Within r²SCAN, a free-standing 1.14 nm diameter [110] nanowire of TiAl (space group P4/mmm) (indices of the four-atom cell, 18 atoms per repeat, as Al9Ti9) (remark: magnetic here, unlike the bulk, perhaps spuriously; another spin state competes) is found to have a max. site magnetic moment of 1.38 Bohr magnetons, a min. on-site moment μ_min (negative if antiparallel to μ_max) of -1.36 Bohr magnetons and a sum of local magnetic moments per 18-atom cell of 2.99 Bohr magnetons. the reaction Ni(CH2CHCH2)(Cp)* → Ni(CH2CCH2)(Cp)* + H* on Ni-terminated δ-Ni2Si(100) (axes b < a < c) precovered with 1.9 CH2CHCH2 per nm² (slab area 1.05 × 10⁻¹⁴ cm² per cell) was studied in r²SCAN+rVV10//rev-vdW-DF2 (remark: the same calculation in rev-vdW-DF2 missed its lab check on clean surfaces' barriers; the layer rearranges into a higher form than its reference, and a lower one may exist; an adsorbate's ring lies on the surface, and has nearly left its metal; close to its periodic image, so may depend on the cell's size; DFT didn't follow the whole path), where its barrier height from the adsorbed reactant to the transition state equals 1.24 eV. Within RPBE, Nb at the Σ11 (113)[1-10] symmetric tilt grain boundary in fcc Rh (one solute atom per 0.84 nm²) (remark: only its sign in r2SCAN was checked against measurements) is found to have a change in ideal work of separation per segregant atom, Rice-Wang thermodynamic model, segregant remaining at its as-fractured site (negative if embrittling) of 0.04 eV. Within RPBE//r²SCAN+rVV10, the etch step (*Ge)SiH(OH)2 → *GeH + Si(OH)2(g) (Si(OH)2 leaving) on Ge(111), with one H on each top Ge atom (1.25 nm² cell) (remark: r2SCAN+rVV10 missed its lab check on desorption) is found to have a rxn energy (to sep. products) of 1.18 eV and a desorption energy E_des of the volatile product of -0.13 eV.